At the r²SCAN+U, with HSE06's ε∞ level, Na$_{6}$Fe$_{3}$(PO$_{4}$)$_{4}$ (P$\bar{1}$) shows a frequency of the highest optical mode at the Γ point (LO–TO splitting included) of 1141 cm^-1.